Simulation summary

Pt4Cu2Al9 (space group P-1), Ag substituting for Cu, 1 in 4 by LDA -> D(E) averaged from about 0.4 eV below to about 0.4 eV above EF 0.215 states/eV per atom
TaW3S7Te (space group P3m1, No. 156), neutral sulfur self-interstitial, cell size N_atoms = 36 by r2SCAN+D3(BJ) (remark: doubtful: the cells may differ in a second way, such as a distortion that only some of them made, so their differences needn't come from the stated change) -> largest atomic shift in the host crystal 1.683 Å
magnesium fluoride (MgF2), (110) surface slab, roughly 10 Å in thickness, outermost F sites occupied by H by HSE06 -> calculated direct band gap 6.174 eV
Sc3PTe (space group P21/m), (010) surface, 5.8 Å film by LDA (remark: doubtful: it includes the strain energy of another functional's geometry) -> surface energy 1.4 J/m²